Simulation summary

Formula  Space group  System  Method  Remark  Result
hexagonal BN  -  N(B)-Hᵢ associate, at the measured lattice, charge +1, atom: B with 3 N at 1.43 to 1.47 Å, 2.5 Å from the defect  HSE06 ΔSCF on r2SCAN geometries  such values missed their lab check, which had only other elements  B 1s core-level binding energy shift from the defect-free crystal 1.38 eV
solid Pr(C5H4SiMe3)3 (C5H4SiMe3 has SMILES C[Si](C)(C)c1cc[cH-]c1)  -  orthorhombic molecular crystal in Pbca with 8 formula units in the unit cell  rev-vdW-DF2  -  density 1.399 g/cm3; shortest unit-cell edge 8.282 angstrom; second-longest unit-cell edge 21.843 angstrom; longest unit-cell edge 29.022 angstrom
the reaction Si3H8* → SiH3SiH2SiH2* + H* on Si-terminated CoSi2(111) precovered with 2.7 Me-amd per nm²  -  1.49 nm² cell, Me-amd: N,N'-dimethylacetamidinate  rev-vdW-DF2  this method missed its lab check on clean surfaces' barriers; the layer has a lower arrangement that the search missed  activation barrier relative to the adsorbed reactant 0.74 eV; transition-state energy referenced to the vapour-phase reactant 0.23 eV
Si2H6 adsorbed on Si-terminated C54-TiSi2(111) precovered with 3.9 (Cp) per nm²  -  slab area 1.82 × 10⁻¹⁴ cm² per cell  r2SCAN+rVV10//rev-vdW-DF2  the same calculation in rev-vdW-DF2 missed its lab check on clean surfaces; an adsorbed state may be short-lived; the layer has a lower arrangement that the search missed; the clean surface's cell may differ in width; it binds differently on the clean surface  adsorption energy difference from the bare surface (positive if weaker) 0.25 eV
4H-SiC:Mg (P63mc, 1.56% of Si sites, [Mg] = 7.6×10²⁰ cm⁻³)  -  ordered neutral k-site dopants, 4 C neighbors, undoped-host lattice (r2SCAN), site sym. 3m, w/o SOC  HSE06 on r2SCAN geometries  not checked against measurements; another form is close in energy, and other methods may prefer it  percentage contribution of magnesium to the conduction band minimum (CBM) 0.3 %; exchange splitting of the conduction band minimum (minority minus majority spin) 0.004 eV
intermediate in the gas-phase ligand metathesis WO(CH₃)₂F₂ + Al(CH₃)₃ → WO(CH₃)₃F + Al(CH₃)₂F  -  singlet, with both the reactant and the product bonds  PBE0-D3(BJ)//ωB97X-D3(BJ) (ωB97X-V for some structures)  not checked against measurements  H_rel (298 K, separated reactants as zero) -93.7 kJ mol⁻¹
a-InGaO (In:Ga = 2:1)  -  O vacancy (charge +1; the missing O was bonded to 2 In and 1 Ga; nearest metals In at 2.0 Å, Ga at 2.0 Å, In at 2.0 Å, In at 3.5 Å and In at 3.9 Å)  HSE06  not checked against measurements; a learned potential made the glass; the structure isn't a minimum in HSE06; it may ionize in a larger cell  energy of charge state q minus the mean energy of states q−1 and q+1 (q is never stable when positive) 1.07 eV
aqueous conversion of [Ca(C6H4O2)(OH)(H2O)4]⁻ (capped octahedral, singlet, ligand bound by 2 phenolic O) to [Ca(C6H4O2)(OH)(H2O)4]⁻ (octahedral, singlet, ligand bound by 1 phenolic O)  -  ligand, in any protonation state: catecholate  ωB97M-V/SMD//B3LYP-D4 with 12 explicit outer waters and a learned potential's vibrations  not checked against measurements; unsure by about 10 kJ/mol  standard free energy change ΔG° at 25 °C 22.0 kJ mol⁻¹
TiN  Fm3̄m  ordered F-for-N substitution (1 per 8 N sites), neutral Ti8N7F cell of symmetry Fm-3m  PBEsol  -  average lattice constant a (per host unit cell) 4.242 angstrom
H elimination from adsorbed SiH₃F to adsorbed SiH₂F on Si-terminated ZrSi₂(021) (lattice axes c < a < b)  -  -  RPBE//rev-vdW-DF2  not checked against measurements  reaction energy E_rxn, non-interacting separate adsorbates -1.02 eV
polar orthorhombic HfO₂  Pca2₁  point defect Fe(Hf)  r2SCAN with HSE06 band edges  less sure for a partly filled d or f shell; a charge may not be stable; the host's gap may be too narrow; this method missed its lab check  transition level (3-/4-) above E_v 5.57 eV; transition level (3-/4-) below E_c 0.51 eV
α-cristobalite SiO2(101) with 4.9 single silanols per nm²  -  band of the Si-O stretch of O bonded to Hf and Si (mixed with the Hf-O stretch of O bonded to Hf and Si; one mode per cell) at the reacting site before the step O-Hf(NEtMe)(OH)2* + H2O → O-Hf(OH)3* + HNEtMe (earlier: Hf(NEtMe)4 binds at O-H and loses NEtMe as HNEtMe, then H2O replaces the grafted group's NEtMe with OH, releasing HNEtMe (twice)), 1.6 nm² cell  rev-vdW-DF2  -  average length of the bonds undergoing the stretching vibration 1.615 angstrom
bare Nb(110)  -  ordered monolayer of the phosphonic acid C6H7O3P (R-PO(OH)2 → RPO3H* + ½ H2, R = phenyl), 5.21 molecules per nm², 2 per cell  rev-vdW-DF2  not checked against measurements; a packing that reacted further is lower, so the layer may not last  grafting energy per molecule from the vapour onto the ungrafted surface (favourable when negative) -2.81 eV; reaction energy per unit area relative to the uncoated surface and gas-phase molecules (negative = favorable) -14.6 eV/nm²
O vacancy with added H near the interface of amorphous Al₂O₃ on SnO(001)  -  within non-crystalline Al₂O₃, 1.1 Å from interface no. 1  HSE06+D3(BJ)  one site in one model; a nearby site is lower; a lower state of another sort isn't counted; not checked against measurements  passivation energy referenced to molecular H₂ (negative = exothermic, E_F at mid-gap of SnO) -0.93 eV
amorphous InGaZnO_x (In/Ga/Zn molar ratio 4/1/1)  -  metal with a share of the trapped electrons at interstitial H (charge -1; with two electrons trapped on metals)  LAK ΔSCF on r2SCAN geometries  not checked against measurements; a learned potential made the glass; most sites may ionize in a larger cell; some sites include a lasting rearrangement of the glass; most sites are probably less stable than at charge +1  1σ scatter in ΔE_B(Zn 2p) over 4 sites where the atom is Zn 0.24 eV
Cl adsorbed on clean InP(110), coverage 10.9 nm⁻²  -  removal of one surface atom as InCl3(g), periodic surface cell, 1.47 nm² in area  RPBE//r2SCAN+rVV10  not checked against measurements; a rebuilt layer, which a real surface needn't reach; an upper bound  minimum removal energy over the sites sampled, any ligands coming from the surface 0.11 eV
hydroxylated α-Al₂O₃(0001) with a bridging OH density of 15.3 nm⁻²  -  band of the Ru-C stretch of C bonded to O and Ru (mixed with the skeletal bend at C bonded to O and Ru; skeletal bend at Ru bonded to six C and O; one mode per cell) at the reacting site after the step Ru(chd)(CO)3 → Ru(chd)(CO)2* + CO (chd = 1,3-cyclohexadiene), computational cell 1.4 nm² in area  PBEsol  such values missed their lab check in r2SCAN+rVV10; the product may have lower forms  band position (harmonic approximation) 507 1/cm
amorphous InGaZnO_x (In/Ga/Zn molar ratio 1/1/2)  -  O atom (bonded to 1 Ga and 3 Zn; 3.17 Å from the defect) at an O vacancy (charge +2; the missing O was bonded to 1 Ga and 3 Zn; nearest metals Zn at 2.1 Å, Zn at 2.3 Å, Ga at 2.9 Å, Zn at 2.9 Å and Zn at 3.4 Å)  HSE06 on r2SCAN geometries  such values missed their lab check; a learned potential made the glass  ¹⁷O NMR quadrupolar coupling parameter C_Q 3.95 MHz
HfZrO₄  Cmmm  point defect Kᵢ  r2SCAN  this charge state isn't settled  Bader charge on K for defect charge state q = -2 0.66 e; Bader charge on K for defect charge state q = -3 0.60 e
gas-phase ion-pair formation e⁻ + MnEt(CO)5 → MnEt(CO)4⁻ (rearranged) + CO⁺ + e⁻  -  -  B2GP-PLYP-D3(BJ)//ωB97X-D3(BJ)  not checked against measurements  reaction threshold energy from thermochemistry at 0 K 13.13 eV
RhCl₃ on the Al/Rh-terminated RhAl(110) surface at an initial Rh adatom coverage of 15.8 nm⁻²  -  slab area 1.01 × 10⁻¹⁴ cm² per cell  RPBE//rev-vdW-DF2  the same calculation in rev-vdW-DF2 missed its lab check on clean surfaces; the surface itself rearranges; it may split as it lands  binding energy to the surface (negative if bound) -3.46 eV
V_C near the interface in SiO₂/4H-SiC model 3, with SiO₂ on both polar faces  -  z = 3.2 Å on the 4H-SiC side of interface 2 (C-face (0001̄) 4H-SiC against SiO₂), bonded to 4 Si atoms  TASK  one site in one model; a metastable level in HSE06; a nearby site is lower; a lower state of another sort isn't counted; includes a wider rearrangement of the stack; involves a charge that breaks a bond of the interface's own; the same calculation in HSE06 missed its lab check  Fermi level above the 4H-SiC VBM at which charge states +1 and 0 have equal formation energy 0.75 eV
elementary step Ru(C2H5)Cp(CO)2* → Ru(C2H4)Cp(CO)2* + H* on the Ru(0001) surface precovered with 3.1 C₂H₅ species per nm²  -  slab area 1.59 × 10⁻¹⁴ cm² per cell  optB88-vdW//rev-vdW-DF2  the same calculation in rev-vdW-DF2 missed its lab check on clean surfaces' barriers; the barrier may be too high, as the path starts above the reactants' lowest state; any barrier to entering the layer is left out  transition-state energy referenced to the vapour-phase reactant -1.68 eV
Cl-for-Mo substitution at the commensurate interface of tetragonal MoSi₂(110) with two-layer graphene  -  solute on the most open Mo site, interfacial coverage 1 atom / 0.71 nm², surface cells matched 4:13, rotation 13.9°, graphene strained 2.1% and 1.8%  r2SCAN+rVV10  not checked against measurements; an idealized interface, with no sites tried inside the graphene; the solute relaxes over 1 Å off that site  impurity segregation energy with respect to a substitutional lattice site in bulk MoSi₂ (negative if bound) -5.43 eV